Calculated properties

| Compound | Space group | System | Method | Remark | Result |
|---|---|---|---|---|---|
| AlCrV2O8 | C2/m | - | r2SCAN+U | - | mass per unit volume 3.83 g/cm³; ΔE vs. competing phases 9 meV per atom |
| La12Rh6Bi | Im-3 | - | r2SCAN, from the optical spectrum | - | ħω_p (Drude) 1.79 eV |
| InAl3Sb4 | No. 121 | - | DFT (r2SCAN) | - | formation energy from the elements -0.26 eV per atom |
| Ba3LaZr2Ti2N8 | Pm | - | r2SCAN+rVV10 | - | shear modulus 56 GPa; Young's modulus 146 GPa |
| W8Mo3Te6S16 | P321 | - | HSE06+D3 | - | magnetic moment per atom 0.00 μB/atom |
| Mn6Al6Si5 | No. 139 | - | hybrid DFT (HSE06) | - | theoretical E_gap 0.00 eV |
| CuMg5O6 | No. 5 | temperature: 300 | Boltzmann equation in the hybrid HSE06 | - | HSE06 mean relative line width of the phonon modes at room temperature from the Peierls-Boltzmann equation 0.92 %; off-diagonal share of the lattice thermal conductivity at room temperature in an HSE06 BTE calculation 11.37 % |
| Ca2ScTaO6(001) | No. 2 | - | DFT (r2SCAN) | - | surface energy 1.43 J/m^2 |
| NdMnB4 | Pbam | (121) surface | DFT (r2SCAN) | - | surface energy 2.10 J/m^2 |
| (PH2F2)(BF4) | No. 1 | - | BSE on r2SCAN | - | phosphorus K-edge XANES linear dichroic signal 1.50 Mb; Bethe-Salpeter exciton binding energy Eb of the first P 1s absorption peak 6.4 eV |
| Ca (calcium) | No. 139 | - | DFT (r2SCAN) | - | formation energy from the elements 0.02 eV per atom |
| Na6Zn5Mo11N22 | P3m1 | - | r2SCAN+rVV10 | - | formation energy from the elements -0.54 eV per atom |
| Na3IrB | No. 129 | - | DFT (r2SCAN) | - | bandwidth of hyperbolic dispersion 0.00 eV; C* value in CIELAB colour space 23; L* 78; red–green coordinate a* 2; color coordinate b* 23; smallest eigenvalue of the plasma frequency tensor 1.34 eV |
| CdZn2Te3 | No. 9 | - | DFT (r2SCAN) | - | mass per unit volume 5.66 g/cm³; ΔE vs. competing phases 6 meV per atom; cohesive energy of the solid 2.37 eV per atom |
| NaCuMgSiS4 | No. 7 | - | DFT (r2SCAN) | - | magnetic moment per atom 0.00 μB/atom |
| Sc3Ir | Cmcm | - | DFT (r2SCAN) | - | r.m.s. velocity on the Fermi surface 2.40 10⁵ m/s; plasma energy along the a direction 3.31 eV; ωp,b 1.72 eV; Drude plasma frequency for E ∥ c 2.44 eV |
| tsumoite (bismuth monotelluride) | - | - | derived from Boltzmann transport at a constant relaxation time (r2SCAN's bands fitted to HSE06's, with spin-orbit coupling), and from Boltzmann transport with scattering in proportion to the density of states (r2SCAN's bands fitted to HSE06's, with spin-orbit coupling) | - | undoped Seebeck coefficient at room temperature on which both scattering models agree 20 μV K⁻¹ |
| ZnSb3O8 | Immm | - | r2SCAN, from the Fermi surface | - | mean free-carrier plasma frequency ωpl 3.19 eV |
| SrCu10O6 | No. 14 | temperature: 300 | r2SCAN+U | - | lattice thermal conductivity along the most conductive direction at room temperature (BTE, r2SCAN+U) 1.26 W/(m·K); directionally averaged isotopically pure lattice thermal conductivity κ_lat at room temperature from the Boltzmann transport equation with r²SCAN+U 1.04 W/(m·K); Γ_4ph/Γ_total of heat-carrying phonons at room temperature (r2SCAN+U, BTE) 17.1 %; Λ50 (r2SCAN+U phonon BTE, 300 K) 10.3 nm; lattice thermal conductivity along the a axis at room temperature from the Boltzmann transport equation with r2SCAN+U 1.26 W/(m·K); κ_lat,b (300 K, BTE, r²SCAN+U) 0.94 W/(m·K) |
| CaC7 | No. 65 | spin-orbit: if heavy | anisotropic Eliashberg theory in r2SCAN | - | anisotropic Eliashberg Tc with the r2SCAN functional (incl. SOC correction, if any) 19.7 K |
| Dy6ReO12 | No. 14 | - | DFT (r2SCAN) | 4f moments left out; the magnetic order is undecided | maximum local magnetic moment 0.39 μ_B; magnetization 0.05 T; energetic preference for ferromagnetism over the lowest-lying alternative ordering 0.0 meV per magnetic atom |
| LiCo2 | Fd-3m | - | DFT (PBEsol) | - | electrical resistivity due to phonon scattering at room temperature along the least resistive direction 16.47 micro-ohm cm; average transport spin polarization P (phonon scattering only) 17 %; magnitude of the mean spin polarization P of the phonon-limited conductivity 17 %; phonon-limited current spin polarization P, maximized over direction 17 % |
| Nb6CdSi | F4132 | - | DFT (r2SCAN) | - | mass per unit volume 8.23 g/cm³; ΔE vs. competing phases 94 meV per atom; cohesive energy of the solid 5.69 eV per atom; DOS at EF 1.08 per eV per atom |
| HfOCl2 | No. 71 | - | r2SCAN+rVV10 | - | formation energy from the elements -2.63 eV per atom |
| BaZnSnBi | No. 139 | - | r2SCAN+rVV10 | - | volume 31.1 Å³/atom |
| LiAuZn2 | Fm-3m | (211) surface | DFT (r2SCAN) | - | surface energy 1.09 J/m^2 |
| Fe7Ga | Im-3m | - | r2SCAN, at 300 K with vibrations | - | vibrationally corrected r²SCAN volume at room temperature 12.06 Å³/atom |
| Y3Sb5O12 | I-43m | - | DFT (r2SCAN) | - | shear modulus 47 GPa; Young's modulus 116 GPa |
| CoPt2 | No. 71 | - | DFT (r2SCAN) | - | mass per unit volume 17.64 g/cm³; ΔE vs. competing phases 53 meV per atom; cohesive energy of the solid 5.46 eV per atom; DOS at EF 0.66 per eV per atom |
| 2H-tungsten diselenide | - | start: r²SCAN, carriers: electrons | G₀W₀@r2SCAN | - | smallest principal electron effective mass (G₀W₀) 0.52 mₑ; G₀W₀ conduction-band effective mass in the heavy-mass direction 0.53 mₑ; assured electron density-of-states effective mass (G0W0) 1.68 mₑ; G0W0 Fermi surface complexity factor for electrons 5.7; assured n-type complexity factor calculated with G0W0 5.7 |
| MgCd7Te8 | No. 216 | - | r2SCAN+rVV10 | - | largest longitudinal-mode acousto-optic figure of merit 16.60 10⁻¹⁵ s³/kg; largest Brillouin scattering figure of merit n⁷p²/ρv 12.9 10⁻⁹ m² s/kg; pressure coefficient of the mean refractive index -6.24 10⁻³ per GPa; largest stress-optical coefficient 50.3 per TPa |
| BeGeN2 | No. 115 | - | r2SCAN+rVV10 | - | bulk modulus K 218 GPa |